Computed values

With HSE06-D3(BJ), we obtain for the band of the symmetric C-H stretch of CH3 bonded to Si (3 modes per cell) at the reacting site after the step O-H* + SiMe3Cl → O-SiMe3* + HCl on hydroxylated (0001) surface of α-Al2O3 at a bridging OH coverage of 15.3 nm⁻² (simulation cell of 1.4 nm²) (remark: not checked against measurements; the product may have lower forms) a surface-normal component of the infrared intensity per cell of 8.5 km/mol.

With harmonic transition-state theory on r²SCAN+rVV10//rev-vdW-DF2, we obtain for SiH2OC(CH3)(CHC(CH3)(O))* → acac* + SiH2* on the Si-terminated PtSi(011) surface (b < a < c) (acac: acetylacetonate) (remark: the same calculation in rev-vdW-DF2 missed its lab check on barriers; a much lower path may exist) a log10(k1/s⁻¹), forward step, T = 200 °C of 1.0, a log10(k1/s⁻¹), forward step, T = 300 °C of 3.4, a log10(k1/s⁻¹), forward step, T = 400 °C of 5.1 and a log10(k_rev/s⁻¹) at 300 °C, per site at unit coverages of 4.7.

Calculations on a Ga atom (with a share of the trapped electrons; neighbours O at 1.84, 1.91 and 1.92 Å; nearest metal In at 2.62 Å; 1.52 Å from the defect) at an O vacancy (charge 0; the missing O was bonded to 2 In and 1 Ga; nearest metals Ga at 1.5 Å, In at 1.7 Å, In at 2.7 Å, Ga at 3.1 Å and Ga at 3.2 Å) in amorphous oxide of In and Ga in the atomic ratio 1:1 with DFT (r2SCAN) (remark: not checked against measurements; a learned potential made the glass; with the core hole its sign may differ) yield an initial-state ΔBE(Ga 1s) vs. the Ga mean in the defect-free film of 0.24 eV and a Ga 1s binding energy shift in the initial-state approximation, relative to the same atom without the defect of 0.21 eV.

With DD-r²SCAN, we obtain for a hafnium–hydrogen defect pair (Hf_{Si}–H_{i}) in low quartz (silica) (M_tot = 1 μ_B at q = 0, M_tot = 0 μ_B at q = -1, metastable state at q = -1) (remark: one charge is never the lowest (negative U); such values missed their lab check) a vertical optical emission energy, conduction band to defect, charge 0 before capture of 2.18 eV, a vertical electron photoionization energy of the defect in charge state -1 of 6.49 eV, a vertical emission energy for radiative capture of a hole by the defect in charge state -1 of 4.09 eV and a vertical valence-band-to-defect transition energy, initial charge 0 of 8.40 eV.

Calculations on B on Si's site next to Pt on Si's site in diamond cubic Si (space group Fd-3m) (charge 0, spin 1/2, about C3v symmetry, nucleus: Si with 3 Si at 2.37 to 2.39 Å and 1 Pt at 2.38 Å, 3.9 Å from the atom with the most spin, mean of 3 alike) with hybrid DFT (HSE06) (remark: the isotropic part lacks core polarization) yield a ²⁹Si isotropic hf coupling (Axx + Ayy + Azz)/3 of -13.3 MHz and an axial spin-dipolar term b of the ²⁹Si A-tensor (A∥ = a_iso + 2b) of -2.95 MHz.

With transition-state theory on HSE06-D3(BJ)//r²SCAN+rVV10, we obtain for the reaction O-Hf(NEtMe)3* + H2O → O-Hf(NEtMe)2(OH)* + HNEtMe (co-reactant's ligand exchange; following O-H* + Hf(NEtMe)4 → O-Hf(NEtMe)3* + HNEtMe; the grafted Hf is bonded to one O and one OH of the surface) on amorphous Ta2O5 with 4.7 OH/nm² (surface supercell of 1.27 nm²) (remark: r2SCAN+rVV10 missed its lab check on barriers; a barrierless path may exist; a higher saddle may lie on the way; one patch of a glass that a learned potential made) a log10 of the number of barrier crossings per second per free site from the gas at 1 Torr, 100 °C of 2.0, a log10 of the number of barrier crossings per second per free site from the gas at 1 Torr, 200 °C of 1.9, a log10 of the number of barrier crossings per second per free site from the gas at 1 Torr, 300 °C of 1.8, a log10 of the number of barrier crossings per second per free site from the gas at 1 Torr, 400 °C of 1.8, a common logarithm of the rate constant in s⁻¹ for the adsorbed reactant to cross the barrier at 100 °C of 2.3 and a common logarithm of the rate constant in s⁻¹ for the adsorbed reactant to cross the barrier at 200 °C of 4.4.

With r²SCAN+rVV10, we obtain for Ga_W defect in a free-standing 2H-WSe2 monolayer (remark: a lower bound, as the guest's own compounds aren't counted; not checked against measurements) a formation energy of the neutral defect (W-rich, Ga from solid Ga) of 3.60 eV and a formation energy of the neutral defect (Se-rich, Ga from solid Ga) of 1.98 eV.

Calculations on a nitrogen–hydrogen defect pair (N_{As}–H_{i}) in zinc-blende gallium arsenide (charge +1, atom: As with 4 Ga at 2.38 to 2.49 Å, 3.6 Å from the defect) with DFT (r2SCAN) yield a ground-state q_Bader(As) of -0.66 e and a defect-induced change in the Bader charge on arsenic of 0.01 e.

With hybrid DFT (HSE06), we obtain for a C atom (bonded to 3 C at 1.52 Å; 0.0 Å from the defect's centre; 1.2 Å into the 4H-SiC from the interface at the Si face (0001) of 4H-SiC) at a C dangling bond (backed by three C, a C on a Si site of the top layer) (charge +1; 1.2 Å into the 4H-SiC from the interface at the Si face (0001) of 4H-SiC) in a stack of 4H-SiC with SiO2 films on its polar faces (model 4) (remark: one small model of the interface) a C IAO charge (ground state) of 0.25 e.

Calculations on an In atom (bonded to 4 O and 1 H; to 5 O without the defect; 1.77 Å from the defect) at an O vacancy holding one H (charge -1; as H on metal; the missing O was bonded to 3 In; nearest metals In at 1.8 Å, In at 1.9 Å, In at 2.1 Å, Ga at 3.5 Å and In at 3.7 Å) in a-In–Ga–Zn–O with cation ratio In:Ga:Zn = 3:1:1 with HSE06 on r²SCAN geometries (remark: such values missed their lab check, which had only other elements; a learned potential made the glass; it may ionize in a larger cell; metals trap two of the electrons, and in HSE06 such forms are almost never as stable as charge +1) yield a ¹¹⁵In NMR quadrupolar coupling parameter C_Q of 84 MHz.

With harmonic transition-state theory on rev-vdW-DF2, we obtain for dissociation of adsorbed SiH2Cl2 into SiHCl2* and H* on Si-terminated TaSi2(10-12) (remark: this method missed its lab check on barriers) a log10(k1/s⁻¹), forward step, T = 200 °C of 13.0, a log10(k1/s⁻¹), forward step, T = 300 °C of 13.1, a log10(k1/s⁻¹), forward step, T = 400 °C of 13.1, a log10(k_rev/s⁻¹) at 300 °C, per site at unit coverages of 9.8 and a base-10 logarithm of the reactive sticking coefficient at 300 °C of 0.0.

Calculations on the reaction Si-O + H2 → Si-H + H-O of one molecule with one Si-O bond in amorphous silicon oxycarbide with 9% C and no H (modelled as Si42C10O64) (at one 1.7 Å bond picked for a low transition state, with the attacked Si bonded to 3 O and 1 C, and the leaving O to 2 Si at an angle of 125° to the bond) with r²SCAN+rVV10 (remark: the glass is a bond-switching model) yield a ZPE correction to the energy of the reactant complex (relative to the isolated molecule and pristine glass) of 0.03 eV, a change in zero-point energy from the isolated gas molecule and empty glass to the transition state of 0.10 eV and a zero-point energy correction to the reaction energy (relative to the free gas and the empty glass) of 0.27 eV.